Computed values

According to PBEsol, MoRu2Ni2Al4 [P3m1, trigonal] has a mean density of states in a window of roughly ±0.2 eV centred on EF of 0.720 states/eV per atom.
According to r2SCAN, Ca2SnPCl3 [P4/mmm, tetragonal] (remark: doubtful: the k-mesh, or the interpolation on it, may be too coarse) has a mean density of states in a window of roughly ±0.2 eV centred on EF of 0.094 states/eV per atom.
According to SCAN, Ba2SbNbO6 [P4/mmm, tetragonal] (remark: doubtful) has a mean density of states in a window of roughly ±0.2 eV centred on EF of 0.142 states/eV per atom.
At the optB88-vdW level, Au3Cd [Pm-3m, cubic] shows a mean density of states in a window of roughly ±0.2 eV centred on EF of 0.307 states/eV per atom.
According to r2SCAN, hcp Re [P63/mmc] (at 15 GPa) has a mean density of states in a window of roughly ±0.2 eV centred on EF of 0.770 states/eV per atom and a mean Fermi speed of 5.992 10⁵ m/s.
At the PBEsol level, FePtPdNi [Pmmm, orthorhombic] (+1.2% biaxial strain in the (100) plane) shows a mean density of states in a window of roughly ±0.2 eV centred on EF of 0.881 states/eV per atom, a spin polarization near the Fermi level of -56.28 %, a highest spin moment of any atom of 3.133 μB, a strain energy of 2.781 meV/atom and an average in-plane normal stress (+ tensile, − compressive) of 2.847 GPa.
At the PBE level, ErCoAgB2 [I-4m2, tetragonal] shows a mean density of states in a window of roughly ±0.2 eV centred on EF of 3.344 states/eV per atom, a spin polarization near the Fermi level of -77.86 % and a highest spin moment of any atom of 2.585 μB.
According to r²SCAN+rVV10, CuGaO2 [Cmmm] (started as Cmmm (form 1)) (remark: doubtful) has a mean density of states in a window of roughly ±0.2 eV centred on EF of 0.212 states/eV per atom.
At the LDA level, phi-AgIn2 [I4/mcm] (+3.6% biaxial strain in the (100) plane) shows a mean density of states in a window of roughly ±0.2 eV centred on EF of 0.372 states/eV per atom.
According to PBE, monoclinic TiO [C2/m, monoclinic] (-3% biaxial strain in the (001) plane, other dimensions held) (remark: doubtful: the average over energy may be far from the value at the Fermi level itself, and can even change the other way) has a mean density of states in a window of roughly ±0.2 eV centred on EF of 0.348 states/eV per atom.
According to PBE, Ge2C [P-3m1, trigonal] (on the lattice of Si2C) has a mean density of states in a window of roughly ±0.2 eV centred on EF of 0.274 states/eV per atom.
At the PBE level, TaNbC2 [R-3m, rhombohedral] (+3.6% biaxial strain in the (0001) plane) shows a mean density of states in a window of roughly ±0.2 eV centred on EF of 0.355 states/eV per atom, a mean Fermi speed of 7.214 10⁵ m/s, a strain energy of 51.01 meV/atom and an average in-plane normal stress (+ tensile, − compressive) of 19.10 GPa.
According to PBE, SrTiNi2Sb2 [R3m] has a mean density of states in a window of roughly ±0.2 eV centred on EF of 0.322 states/eV per atom.
At the rSCAN level, HfZrC2 [R-3m, rhombohedral] (at 10 GPa) shows a mean density of states in a window of roughly ±0.2 eV centred on EF of 0.128 states/eV per atom.
According to PW91, WTi3Si4 [Pmm2] (+0.5% biaxial strain in the (010) plane) has a mean density of states in a window of roughly ±0.2 eV centred on EF of 0.497 states/eV per atom.
According to LDA, InMnF4 [P-43m, cubic] (remark: not the ground state) has a mean density of states in a window of roughly ±0.2 eV centred on EF of 0.212 states/eV per atom, a spin polarization near the Fermi level of -45.76 % and a highest spin moment of any atom of 4.481 μB.